First-principles data

LiSrBi (space group Pnma), neutral Bi interstitial, 24-atom cell by r2SCAN -> displacement d_max of the most displaced host atom 2.040 Å
MgPbSe2 (space group R3m, #160) by r2SCAN -> mh* (harmonic average over directions) 0.399 m_0
Ir8Rh2Co (space group C2/m) by r2SCAN -> average DOS within approximately ±0.4 eV of the Fermi level 0.994 states/eV per atom, spin polarization around the Fermi energy 1.71 %, maximum atom-resolved spin moment 1.934 μ_B
Mg2AgGaS4 (space group I-42m, #121) by LDA -> theoretical bandgap 2.04 eV
Na2AuCoO4 (space group Amm2), (010) surface, 7.2 Å film by PBEsol (remark: not the ground state) -> surface energy σ 0.24 J/m2
YIr4Ga6, thin (001)-oriented layer, ~9 Å thick, indexed on the ordered crystal's axes, outermost Ga replaced by Al by vdW-DF2 -> theoretical bandgap 0.00 eV
Ti2Nb3MoSi2 (space group C2, #5) by PBEsol -> formation enthalpy -0.46 eV per atom
CrMnAl (space group I4mm, #107), vanadium substitutional on Cr, sublattice concentration 1/9 by MGGAC -> average DOS within approximately ±0.4 eV of the Fermi level 0.592 states/eV per atom